First-principles data

With r²SCAN-D4//ωB97X-D3(BJ), we obtain for an intermediate in the gas-phase ligand metathesis Al(C₂H₅)₃ + AlH₃ → AlH(C₂H₅)₂ + AlH₂(C₂H₅) (spin singlet, original and newly formed bonds coexisting) (remark: not checked against measurements) an enthalpy at 298 K relative to the separated reactants of -131.7 kJ/mol.
With PW6B95-D3(BJ)//ωB97X-D3(BJ), we obtain for the reactant complex of the gas-phase protolysis Ir(MeCp)(chd) + HCl → Ir(chd)Cl + MeCpH (singlet; MeCpH: 1-methylcyclopentadiene, chd: 1,3-cyclohexadiene) (remark: not checked against measurements) an enthalpy at 298 K relative to the separated reactants of -25.1 kJ/mol.
Calculations on the reactant complex of the gas-phase protolysis Al(CH3)3 + HCOOH → Al(HCOO)(CH3)2 + CH4 (singlet) with PBE0-D3(BJ)//ωB97X-D3(BJ) (remark: not checked against measurements) yield an enthalpy at 298 K relative to the separated reactants of -82.0 kJ/mol.
Calculations on the reactant adduct in the vapor-phase protolysis step CoCl₂ + HI → CoClI + HCl (quartet electronic state) with PBE0-D3(BJ)//ωB97X-D3(BJ) (remark: not checked against measurements) yield an enthalpy at 298 K relative to the separated reactants of -42.8 kJ/mol.